Calculated properties

According to r2SCAN molecular dynamics, one impact of a neutral 50 eV Ar atom on Si(100)-(2×1), with one H on each dimer atom (incident along the normal, on a line that passes 1.92 Å from Si 1.2 Å below the top and 0.14 Å from Si 2.5 Å below the top, slab at 0 K, at the moment of the greatest force on the projectile) (remark: one trajectory, not a mean) has a force on the bombarding species of 70.9 eV/Å, a projectile–Si nearest-neighbor distance of 1.38 Å and a projectile kinetic energy E_k of 16.10 eV. At the rev-vdW-DF2 level, CH2C(O)CHCO* dissociation into CH2C(CH)O* and CO* on Ru(0001) shows a r‡(C–C), breaking bond of 1.64 Å, a ν‡ (magnitude of the imaginary frequency, fixed slab) of 149 1/cm, a net adsorbate charge at the transition state from Bader analysis of -0.90 e and a zero-point energy correction to the forward activation energy of -0.08 eV. According to r2SCAN on HSE06 geometries, Ga on N's site in wurtzite GaN (P63mc) (charge +2, spin 1, about C3v symmetry, nucleus: N with 4 Ga at 1.89 to 2.00 Å, 3.15 Å from the atom with the most spin, mean of 3 alike) (remark: in a test radical the isotropic part was over 25% off the all-electron value) has an isotropic hyperfine parameter A_iso of ¹⁴N of 1.42 MHz and a ¹⁴N anisotropic hyperfine constant b (A∥ = a + 2b) of 0.31 MHz. At the LAK with a full core hole on r2SCAN geometries level, an O atom (of a hydroxyl; neighbours Zn at 1.98 Å (which has 4 O), Zn at 1.99 Å (5 O), In at 2.13 Å (5 O); H at 1.030 Å; 1.03 Å from the defect) at interstitial H (charge +1; as a hydroxyl; nearest metals Zn at 2.4 Å, Zn at 2.5 Å, Zn at 2.6 Å, Ga at 2.6 Å and In at 2.6 Å) in InGaZnO4 (amorphous, quench rate = 270 K/ps) (remark: such values missed their lab check; a learned potential made the glass) shows a shift in the O K-edge absorption threshold with respect to the same atom without the defect of 2.15 eV and an O K-edge absorption centroid shift relative to the same atom without the defect of 1.53 eV. According to r²SCAN, an added O atom (bonded to 3 Hf at 2.10 to 2.20 Å and 1 Ti at 2.16 Å; 2.1 Å into the monoclinic HfO2(010) from the electrode's outer plane) at interstitial O (2.1 Å into the monoclinic HfO2(010) from the electrode's outer plane) in a stack of monoclinic HfO2(010) slab contacted on both sides by TiN(001) (remark: one small model of the interface; the stack has a lower, rebuilt form; includes a wider rearrangement of the stack; atoms move off their sites) has a ground-state net Bader charge on the oxygen atom of -1.37 e and a number of electrons gained by the core-ionized atom in bands within ~1 eV of E_F of 0.00. At the HISS level, interstitial F in amorphous In-Zn-O with an In/Zn atomic ratio of 1/3 (site where it relaxes to a fluoride ion in the -1 charge state, d(F–Zn) = 2.03, 2.09, 2.26 Å, E_F = E_C, μ_F = ½E(F2)) (remark: a learned potential made the glass; not checked against measurements; one site in one model) shows a defect formation energy E^f[X^q] for q = -1 of -3.59 eV. According to PBE0-D3(BJ)//ωB97X-D3(BJ), the pre-reaction complex of the gas-phase reaction MoCl5 + C6H5OH → Mo(OC6H5)Cl4 + HCl (doublet; second reactant: a molecular model of a phenolic hydroxyl; surface modeled: an oxidised carbon mask, or a resist) (remark: not checked against measurements) has an enthalpy change from the free reactants at 298 K of -46.8 kJ/mol. According to r2SCAN+rVV10, V single atom on pristine 1T-phase SnS2 monolayer, free-standing (remark: this method missed its lab check) has a binding energy at the global-minimum site with respect to the free atom, positive if bound of 6.48 eV, an E_TS − E_free atom for penetration through the sheet of -2.05 eV, a lowest-energy-site energy with respect to bulk vanadium of -1.57 eV and a transition-state energy for passing through the sheet, relative to bulk V of 2.86 eV.